Within r2SCAN+rVV10, I adsorbed on clean Si(111)-2×2 (adatom and rest-atom structure), 2.6 atoms/nm² (periodic surface cell, 1.53 nm² in area) (remark: a rebuilt layer, which a real surface needn't reach; this method missed its lab check on level shifts) is found to have a HOMO level of the slab's upper half relative to vacuum of -4.94 eV and a lowest unoccupied state in the upper half of the slab, referenced to the vacuum level of -4.35 eV.
The band of the antisymmetric B-H stretch of BH2 bonded to two Ge (one mode per cell) at the reacting site after the step B2H6(g) → BH3* + BH3(g) (at two bonded surface atoms (bare Ge and bare Ge)) on otherwise H-covered Ge(110) (1.4 nm² cell) was studied in r2SCAN+rVV10 (remark: the product may have lower forms), where its mean internuclear distance r of the bonds taking part in the stretch equals 1.192 Å and its bond-parallel Cartesian force constant k_∥ between the two bonded atoms equals 22.0 eV/Å².
A Si atom (in C4H13N2Si; bonded to H and 2 N, and to N of the surface) of reacted SiH(NMe2)3 (split into C4H13N2Si (on Ga and N) and C2H6N (on Ga)) on clean GaN(10-10) slab (adsorption density 1.01 nm⁻²) was studied in r2SCAN ΔSCF on r2SCAN+rVV10 geometries (remark: its lab check passed, but had no case like this; other products may be lower), where its Si 2p3/2 core ionization energy (relative to the vacuum level of the surface with no adsorbate, calibrated using one experimental peak) equals 106.50 eV.
Within HSE, a rhenium substitutional on indium in InSb is found to have a nearest-neighbour Re–Sb distance, charge state +1 of 2.61 Å and a displacement of Re from the lattice site in charge state +1 of 0.06 Å.
In-doped wurtzite GaN with In on 16.7% of cation sites ((0001) thin film, in-plane biaxial strain +1%, one Ga40In8N48 quasirandom supercell, homogeneous ferroelectric switching along the path through the planar h-BN-like configuration) was studied in DFT-LDA (remark: not checked against measurements), where its ΔE_sw (switching barrier) equals 505.6 meV per formula unit, its energy offset of the reversed-polarization state from the starting state, without dopant migration equals 0.1 meV per formula unit and its spontaneous polarisation along c, taken as half the switched charge equals 127.3 μC/cm2.
Within HSE06 on r2SCAN geometries, an In atom (bonded to 5 O at 2.11 to 2.17 Å) in amorphous In-Ga-Zn oxide (In:Ga:Zn = 3:2:1) (defect-free, quenched sample 8) (remark: such values missed their lab check, which had only other elements; a learned potential made the glass) is found to have a ¹¹⁵In NQCC (C_Q) of 220 MHz.
An O atom (bonded to 2 In and 1 Ga; 3.69 Å from the defect) at an O vacancy with one H 2.1 Å away (charge -1; as H on metal; the missing O was bonded to 2 Ga and 1 Zn; the metals nearest to the vacant site are Ga at 1.4 Å, Ga at 1.4 Å, Zn at 1.9 Å, Ga at 3.8 Å and In at 3.8 Å) in low-density amorphous structure of InGaZnO4 at 5.24 grams per cubic centimetre was studied in LAK on r2SCAN geometries (remark: such values missed their lab check; a learned potential made the glass; metals trap two of the electrons, and in HSE06 such forms are almost never as stable as charge +1), where its electric quadrupole coupling constant C_Q of the O-17 nucleus equals 4.78 MHz.
Within r2SCAN+rVV10//rev-vdW-DF2, Cu(iPr-amd) adsorbed on Al-terminated θ-CuAl2(001) precovered with 2.7 CH3CH(CH2)CH3 per nm² (1.83 nm² cell, iPr-amd: N,N'-diisopropylacetamidinate) (remark: the same calculation in rev-vdW-DF2 missed its lab check on clean surfaces; the surface itself rearranges; the layer rearranges into a lower form than its reference; the search may have missed a lower arrangement of the layer) is found to have an adsorption energy (negative values indicate binding) of -4.87 eV and an adsorption energy penalty vs. the clean surface (positive = weaker binding) of -0.20 eV.
Within optB88-vdW//rev-vdW-DF2, the reaction Si3H8* → SiH3SiH2* + SiH3* on Si-terminated NiSi2(111) precovered with 8.7 Cl per nm² (1.15 nm² cell) (remark: the same calculation in rev-vdW-DF2 missed its lab check on clean surfaces' barriers; the surface itself rearranges; the layer rearranges into a higher form than its reference, and a lower one may exist; an adsorbed state may be short-lived; no saddle, and the path may rise further) is found to have an energy of the highest point on the proposed reaction path with respect to the isolated adsorbed products of 1.33 eV.
A top Sn atom (originally bonded to 5 O and 1 F) carrying 1 tfac (the surface has 1 F fewer; tfac = trifluoroacetylacetonate) on fluorinated rutile SnO2(110), with 9.3 F per nm² (1.29 nm² cell) was studied in r2SCAN+rVV10 (remark: sensitive to the slab's thickness), where its Sn Bader charge equals 2.64 e, its total ligand charge by Bader partitioning equals -0.57 e, its displacement of the Sn atom toward the vacuum equals -0.05 Å, its shortest Sn–surface bond length equals 2.05 Å and its number of bonds still linking the Sn atom to the surface equals 5.
wurtzite GaN alloyed with Ca and Zr at 16.7% and 16.7% of the cation sites, respectively ((0001) film, +2% biaxial strain, one Ga32Ca8Zr8N48 SQS) was studied in GGA-PBEsol (remark: the same calculation in r2SCAN+rVV10 missed its lab check), where its high-frequency dielectric constant perpendicular to the c axis equals 6.64 and its electronic contribution-only relative permittivity ε_∞,33, 3 ∥ c equals 6.74.
Within RPBE//rev-vdW-DF2, the surface reaction SiCl4* → SiCl3* + Cl* on the silicon-terminated (111) face of C54-phase TiSi2 at an initial CH3CH(CH3)O coverage of 3.7 per nm² (slab area 1.36 × 10⁻¹⁴ cm² per cell) (remark: the surface itself rearranges; the barrier may be too low, as DFT didn't follow the whole path; the reactant is unbound in this method, so this means little) is found to have an activation energy (E_a) relative to the adsorbed reactant state of 1.09 eV.
Within rev-vdW-DF2, an ordered monolayer of the alcohol C4H10O (R-OH → RO* + H*, R = butyl, H* on a surface anion) on rutile TiO2, clean (110) surface (coverage 2.61 molecules nm⁻², 1 per surface cell) (remark: this kind of calculation missed its lab check; sensitive to the slab's thickness; such tilts were far too large) is found to have an inclination of the molecular tails to the surface normal of 79 °.
A manganese substitutional on zirconium in monoclinic ZrO2 (charge 0, spin 3/2, about C1 symmetry, nucleus: Zr with 7 O at 2.04 to 2.26 Å, 3.12 Å from the atom with the most spin) was studied in HSE (remark: hardly checked against measurements for such a metal; the isotropic part lacks core polarization), where its ⁹¹Zr anisotropic hyperfine coupling constant b (A∥ = a + 2b) equals -0.68 MHz.
a bilayer of GaSe-type Ga2SSe (Se-Ga-Ga-S from the bottom) on SnS2 midway between AbC AbbA and AbC BccB stacking (atomic planes listed from the bottom, A/B/C for anions, layers strained to share one in-plane unit cell) was studied in rev-vdW-DF2 (remark: not checked against measurements; sensitive to the choice of valence shells), where its energy relative to AbC AbbA stacking equals 17.18 meV per unit cell and its vdW gap d_vdW (atomic plane to atomic plane) equals 3.212 Å.
The complex formed by antisite nitrogen on the oxygen sublattice and antisite nitrogen on the oxygen sublattice in Si2N2O in Cmc2_1 (minimum-energy configuration at every charge state) was studied in HSE (remark: not checked against measurements), where its formation energy relative to the unstrained crystal at -1.5% hydrostatic volume strain, defect charge 0 equals 128 meV, its formation energy relative to the unstrained crystal at +1.5% hydrostatic volume strain, defect charge 0 equals -100 meV, its formation energy at -2% (001) biaxial strain relative to the unstrained crystal, q = 0 equals 394 meV, its formation energy at +2% (001) biaxial strain relative to the unstrained crystal, q = 0 equals -239 meV, its change in defect formation energy at -1% strain under uniaxial stress along [100], charge state 0 equals 10 meV and its change in defect formation energy at +1% strain under uniaxial stress along [100], charge state 0 equals -15 meV.